First-principles data

Crystal  Symmetry  Theory  Calculated E_gap [eV]
VMoCl₆  R3̄  hybrid DFT (HSE06)  1.71